First-principles data

When Al4 C6 Hf3 (R-3m) ((0001) biaxial strain, ε = +1.5%) is calculated with PBEsol, the perpendicular strain ε⊥ along the (0001) normal is -0.638 %.
When ε-InSe ((0001) biaxial strain, ε = -1.5%) is calculated with PBE+D3(BJ), the perpendicular strain ε⊥ along the (0001) normal is 1.103 %.
We ran LDA on ordered Cd0.5Hg0.5S0.5Se0.5 (P3m1) ((0001) biaxial strain, ε = +2%) and found that its perpendicular strain ε⊥ along the (0001) normal is -1.899 %.
We ran PBE+D3(BJ) on CdI2-type HfS2 ((0001) biaxial strain, ε = -0.5%) and found that its perpendicular strain ε⊥ along the (0001) normal is 0.190 %.
When Al1 B1 N1 P1 (P3m1) ((0001) biaxial strain, ε = -1%) is calculated with PBEsol, the perpendicular strain ε⊥ along the (0001) normal is 0.304 %.
When ordered Sc0.6Al0.4N (R-3m) ((0001) biaxial strain, ε = +1.6%) is calculated with PBE, the perpendicular strain ε⊥ along the (0001) normal is -0.581 %.
When C3 Mo1 N3 Nb5 (P3m1) ((0001) biaxial strain, ε = -0.75%) is calculated with r2SCAN, the perpendicular strain ε⊥ along the (0001) normal is 0.403 %.
We ran rev-vdW-DF2 on V2WMoTe8 (P3m1) (+0.5% biaxial strain in the (0001) plane) and found that its perpendicular strain ε⊥ along the (0001) normal is -0.372 %.
When Cd3 S4 Se2 Zn3 (P3m1) ((0001) biaxial strain, ε = -1%) is calculated with PBE, the perpendicular strain ε⊥ along the (0001) normal is 0.690 %.
We ran PBE on ordered Si0.5Ge0.4Sn0.1 (R3m) ((0001) biaxial strain, ε = -0.8%) and found that its perpendicular strain ε⊥ along the (0001) normal is 0.338 %.
When As1 Ga3 N2 (P3m1) ((0001) biaxial strain, ε = -0.5%) is calculated with r2SCAN, the perpendicular strain ε⊥ along the (0001) normal is 0.237 %.
When GaAlAsSb (P3m1) (-0.5% biaxial strain in the (0001) plane) is calculated with PBE, the perpendicular strain ε⊥ along the (0001) normal is 0.205 %.
When Ta1 Ti2 W3 (P3m1) ((0001) biaxial strain, ε = -0.8%) is calculated with r2SCAN, the perpendicular strain ε⊥ along the (0001) normal is 0.828 %.
When ordered In0.5Ga0.5P0.5Sb0.5 (P3m1) ((0001) biaxial strain, ε = +2.4%) is calculated with PBE, the perpendicular strain ε⊥ along the (0001) normal is -0.914 %.
We ran PBEsol on β-quartz SiO2 ((0001) biaxial strain, ε = +1%) and found that its perpendicular strain ε⊥ along the (0001) normal is -1.215 %.
We ran rVV10 on Nb1 S4 V1 (P-6m2) ((0001) biaxial strain, ε = -2.4%) and found that its perpendicular strain ε⊥ along the (0001) normal is 1.168 %.
When CdI2-type FeI2 ((0001) biaxial strain, ε = -1.5%) is calculated with rev-vdW-DF2, the perpendicular strain ε⊥ along the (0001) normal is 0.903 %.
When Pb1 Si6 Sn1 (R3m) ((0001) biaxial strain, ε = -1.5%) is calculated with PBE, the perpendicular strain ε⊥ along the (0001) normal is 0.760 %.
We ran PBE+D3(BJ) on Ir1 O4 Pt1 (P-3m1) ((0001) biaxial strain, ε = -1.6%) and found that its perpendicular strain ε⊥ along the (0001) normal is 1.808 %.
We ran rev-vdW-DF2 on Ge2SbGaTe5 (P3m1) (-1.5% biaxial strain in the (0001) plane) and found that its perpendicular strain ε⊥ along the (0001) normal is 1.634 %.
We ran PBE on C1 Ge3 (P3m1) ((0001) biaxial strain, ε = -0.8%) and found that its perpendicular strain ε⊥ along the (0001) normal is 0.283 %.
We ran PBE on N2 Ru1 Zr1 (R-3m) ((0001) biaxial strain, ε = -1%) and found that its perpendicular strain ε⊥ along the (0001) normal is 0.809 %.
When AgZn3 (P-6m2) (+2.4% biaxial strain in the (0001) plane) is calculated with PBE (remark: doubtful), the perpendicular strain ε⊥ along the (0001) normal is -1.632 %.
When Ge4 Pb1 Se3 Te2 (R3m) ((0001) biaxial strain, ε = -1.2%) is calculated with r2SCAN, the perpendicular strain ε⊥ along the (0001) normal is 1.783 %.
When Co6 Ge6 Ti1 (P6/mmm) ((0001) biaxial strain, ε = -3%) is calculated with PBEsol, the perpendicular strain ε⊥ along the (0001) normal is 1.745 %.
When CuPt-type In0.5Ga0.5As ((0001) biaxial strain, ε = +1%) is calculated with PBE, the perpendicular strain ε⊥ along the (0001) normal is -0.486 %.
When rhombohedral BaTiO3 (R3m) (-3% biaxial strain in the (0001) plane) is calculated with PBE, the perpendicular strain ε⊥ along the (0001) normal is 0.931 %.
We ran PBE on ordered Ge1.5Si1.5N4 (P-6) ((0001) biaxial strain, ε = -0.75%) and found that its perpendicular strain ε⊥ along the (0001) normal is 0.315 %.
We ran PBE on ordered Mg0.5Zn0.5Se (P3m1) ((0001) biaxial strain, ε = +2.4%) and found that its perpendicular strain ε⊥ along the (0001) normal is -1.713 %.
We ran r2SCAN on N4 Nb2 Ta1 Ti1 (P3m1) ((0001) biaxial strain, ε = +1.5%) and found that its perpendicular strain ε⊥ along the (0001) normal is -0.695 %.
We ran PBEsol on CuPt-ordered In2SbAs (R3m) (+2.4% biaxial strain in the (0001) plane) and found that its perpendicular strain ε⊥ along the (0001) normal is -1.479 %.
When Lu2Ni12P7 (P-6) (+4.5% biaxial strain in the (0001) plane) is calculated with PBEsol, the perpendicular strain ε⊥ along the (0001) normal is -4.893 %.